- L12 Al3Sc(111)/L12 Al3Sc(111) interface with 8.1 × 10¹⁴ O atoms/cm², listed from the bottom up, close-packed rows parallel, the two leads aligned: RPBE (remark: the same calculation in r2SCAN missed its lab check; an idealized interface; a lower structure may exist) smallest work of separation among the possible fracture planes 0.90 J m-2
- Li–Lu pair (neutral atoms, isolated), lowest electronic state found, relative to the separate atoms: scalar-relativistic ωB97M-V (remark: not checked against measurements) interatomic potential energy U(r) at r = 0.4 Å 671.5 eV, interatomic potential energy U(r) at r = 0.45 Å 481.5 eV, interatomic potential energy U(r) at r = 0.5 Å 351.6 eV, interatomic potential energy U(r) at r = 0.6 Å 198.5 eV, interatomic potential energy U(r) at r = 0.7 Å 120.3 eV, interatomic potential energy U(r) at r = 0.8 Å 76.58 eV
- TaI5* on Si-terminated TaSi2(10-12): rev-vdW-DF2 (remark: some starts fell apart, so it may be short-lived) closest Ta(ads)–Si(surf) contact 2.55 angstrom, nearest-neighbor distance from adsorbate Ta to surface Ta 3.38 angstrom, closest I(ads)–Si(surf) contact 2.60 angstrom, closest I(ads)–Ta(surf) contact 2.84 angstrom, maximum Ta-I bond length within the adsorbate 3.05 angstrom
- the reaction CCHCHCHC* → CCHCHCC* + H* on Ru(10-15): r2SCAN+rVV10//rev-vdW-DF2 (remark: the same calculation in rev-vdW-DF2 missed its lab check) activation energy from the adsorbed reactant 0.92 eV
- gas-phase dissociative electron attachment e⁻ + HfCp(NMe2)3 → Hf(NMe2)3 + Cp⁻: r2SCAN-D4//ωB97X-D3(BJ) (remark: not checked against measurements) 0 K thermochemical threshold energy 2.43 eV
- Si–Pt pair (neutral atoms, isolated), lowest electronic state found, relative to the separate atoms: scalar-relativistic LDA (remark: not checked against measurements; lacks spin-orbit coupling, which matters here) interatomic potential energy U(r) at r = 1.5 Å 3.858 eV, interatomic potential energy U(r) at r = 1.6 Å -0.936 eV, interatomic potential energy U(r) at r = 1.8 Å -5.639 eV, interatomic potential energy U(r) at r = 2 Å -6.918 eV
- cyclo[CH2CH2CH2CH2CH2] adsorbed on the Ni-terminated (100) surface of δ-Ni2Si (lattice axes b < a < c): detailed balance with unit sticking on rev-vdW-DF2 (remark: this method missed its lab check on binding energies) log10 k_des (s⁻¹) at 200 °C 8.9, log10 k_des (s⁻¹) at 300 °C 10.2, log10 k_des (s⁻¹) at 400 °C 11.0
- c-Si, Ru interstitial (Ru_i), charge -1, spin 1/2, about D2d symmetry, nucleus: Si with 4 Si at 2.35 to 2.38 Å and 1 Ru at 2.68 Å, 2.68 Å from the atom with the most spin, mean of 2 alike: PBEsol on HSE06 geometries (remark: the isotropic part lacks core polarization) Fermi-contact hyperfine coupling a for silicon-29 1.37 MHz, ²⁹Si dipolar hyperfine coupling T (A∥ = a_iso + 2T) -0.31 MHz
- Sn in place of one Si atom 1.5 Å below the Si-terminated IrSi(011) surface, axes b < a < c: RPBE on rescaled rev-vdW-DF2 geometries (remark: the same calculation in rev-vdW-DF2 missed its lab check on pure metals; metastable, as the impurity lies lower away from the site; reference state: a whole plane shifted sideways, so it may depend on the slab's size) solute segregation energy (zero at the corresponding site 4.5 Å deep, negative where this site is more stable) 0.17 eV
- product complex for the gas-phase ligand-exchange reaction NbF5 + Zn(C2H5)2 → Nb(C2H5)F4 + Zn(C2H5)F, singlet: ωB97X-D3(BJ) Nb-F bond length (bond that breaks during the reaction) 2.04 angstrom, Mayer bond order for the niobium–fluorine bond that undergoes cleavage in the reaction 0.52, Zn-C bond length (bond that breaks during the reaction) 4.05 angstrom, Mayer bond order for the zinc–carbon bond that undergoes cleavage in the reaction 0.00, niobium–carbon distance for the bond that the reaction forms 2.12 angstrom, Nb–C Mayer BO (bond made in the reaction) 1.13
- substitutional chlorine impurity (Cl_O) in low-density (4.75 g cm⁻³) amorphous InGaZnO4, at an O site originally bonded to Zn at 2.06 Å, In at 2.07 Å, In at 2.09 Å: DD-PBE0 (remark: a learned potential made the glass; not checked against measurements; one site in one model) reaction energy for filling the oxygen vacancy with ½Cl2 (charge state 0 → +1, Fermi level at the CBM, negative if favorable) -0.95 eV, reaction energy for filling the oxygen vacancy with ½Cl2 (charge state +2 → +1, Fermi level at the CBM, negative if favorable) -3.35 eV
- rearranged bare β-Si3N4(0001) after 3-for-1 replacement of nitrogen by chlorine (4.0 N replaced per nm²), reaction N(surface) + 3 HCl(g) → 3 Cl(surface) + NH3(g), 1.50 nm² cell: rev-vdW-DF2//r2SCAN+rVV10 (remark: not checked against measurements; a rebuilt layer, which a real surface needn't reach; its edge-sharing tetrahedra may be unusually reactive) avg. reaction energy, zero to current coverage -3.45 eV, mean energy of reaction for raising the coverage from 2.7 per nm² to this value -0.58 eV
- H-transfer step from adsorbed CH2CHCH to the Rh(211) surface, CH2CHCH* → CHCHCH* + H*: harmonic transition-state theory on RPBE//rev-vdW-DF2 log₁₀ of the forward rate constant k_f (s⁻¹) at 200 °C 7.4, log₁₀ of the forward rate constant k_f (s⁻¹) at 300 °C 8.4, log₁₀ of the forward rate constant k_f (s⁻¹) at 400 °C 9.1, log10 of the reverse rate constant in s⁻¹ at 300 °C, per site at unit coverages 6.6
- reaction MoCp(CO)* → Mo(CO)* + (Cp)* on Mo(110): harmonic transition-state theory on rev-vdW-DF2 (remark: this method missed its lab check on barriers; close to its periodic image, so may depend on the cell's size) log₁₀ of the forward rate constant k_f (s⁻¹) at 200 °C 2.0, log₁₀ of the forward rate constant k_f (s⁻¹) at 300 °C 3.9, log₁₀ of the forward rate constant k_f (s⁻¹) at 400 °C 5.2
- NiCl2(10-14) surface, reaction Ni* + 2 Cl* + PMe3(g) → Ni vacancy + NiCl2(PMe3)(g) at a top Ni atom (originally bonded to 5 Cl), 1.44 nm² cell: ωB97M-V//r2SCAN+rVV10 (remark: not checked against measurements; a structure isn't fully relaxed; another spin state is close in energy) overall reaction energy, normalised to the number of atoms removed 2.14 eV
- hydrogen interstitial (H_i) in amorphous In-Ga oxide with In:Ga = 3:1, 180-atom sample no. 6: HSE06 (relaxed in HSE06) (remark: a learned potential made the glass; not checked against measurements; the RPA puts such levels lower in energy) E_CBM − ε(+1/-1) for the lowest-energy site at each q (hydride only at q = -1) -0.94 eV, E_c − E(+1/-1), lowest-energy site for each charge state -0.67 eV
- rhombohedral Pb2ZrTiO6 (R3m, No. 160), Ni interstitial (Ni_i): hybrid DFT (HSE06) (remark: a lower state may be missing; less sure for a partly filled d or f shell; the host's gap is unsure; this method missed its lab check) (+1/0) level relative to the valence band maximum 3.85 eV, (+1/0) level's depth below the conduction band minimum 0.08 eV
- SiO2(101) surface (α-cristobalite) bearing 4.9 OH/nm² as single silanols, reaction O-H* + GaEt3 → O-GaEt2* + C2H6 (first ligand exchange), 1.63 nm² cell: r2SCAN+rVV10 d_Ga-O (new bond, final state) 1.84 angstrom
- gas-phase cleavage of IrCl(PF3)2⁺ into IrCl(PF3) and PF3 with charge retention on PF3: ωB97M-V//ωB97X-D3(BJ) (remark: not checked against measurements; includes a large, rough spin-orbit shift) dissociation energy at 0 K 4.85 eV
- a-In–Ga–Zn–O with cation ratio In:Ga:Zn = 3:1:2, O atom (bonded to 2 In, 1 Ga and 1 Zn; 3.89 Å from the defect) at interstitial H (charge -1; as H on metal; nearest metals Zn at 1.6 Å, In at 2.1 Å, Zn at 2.6 Å, Zn at 2.7 Å and Zn at 3.1 Å): DFT (r2SCAN) (remark: not checked against measurements; a learned potential made the glass; usually not the lowest form at this charge; without the cell's charged background, about 0.2 eV higher per unit of positive charge; with the core hole its sign may differ) ΔE_B(O 1s, initial state) with respect to the pristine-film O average -0.01 eV, initial-state contribution to the O 1s binding energy shift, referenced to the same atom with no defect present -0.07 eV
- XeF2 adsorbed on bare CoSi2(111), ending in a Si-Co-Si trilayer, coverage 0.91 per nm², reacted: split into Xe (unbound) and 2 × F (on Si), 2 Xe-F bonds opened: vdW-DF2 shortest bond length between an F atom of the adsorbate and an Si atom of the surface 1.64 angstrom
- layered hexagonal ZnO (constrained planar) with 25% of the cations replaced by Mg in complete columns along the c axis, stress-free, Zn36Mg12O48 cell: DFT (PBEsol) (remark: not checked against measurements) energy relative to the wurtzite phase 74.5 meV per formula unit
- a free-standing (010) film of 6 cation layers cut from polar orthorhombic (Pca21) HfO2, polar axis c, at -3% biaxial strain, bare: one-shot HSE06 on r2SCAN+rVV10 orbitals and geometries (remark: not checked against measurements; the k-mesh can miss a band edge) mean IE of the two faces 8.53 eV, depth of the conduction band minimum below the vacuum level, averaged over both faces 3.12 eV, calculated E_gap (counting any surface states) 5.41 eV
- gas-phase dissociation chd⁺ → C6H7 (SMILES [CH]1C=CC=CC1) + H⁺, parent molecule: 1,3-cyclohexadiene: ωB97M-V//ωB97X-D3(BJ) (remark: not checked against measurements) dissociation energy at 0 K 8.68 eV